Calculated properties

rev-vdW-DF2 predicts that the band of the rock of CH3 bonded to Si (mixed with the antisymmetric Si-C stretch of CH3 bonded to Si; the 3rd highest in wavenumber of 3 such; one mode per cell) at the reacting site after the step O-H* + SiMe3(OMe) → O-SiMe2(OMe)* + CH4 on α-cristobalite SiO<sub>2</sub>(101) surface with 4.9 single silanol groups per nm² (computational cell 1.6 nm² in area) (remark: not checked against measurements; the product may have lower forms; less sure, as it couples to atoms that were held) has a surface-normal component of the infrared intensity per cell of 0.4 km/mol.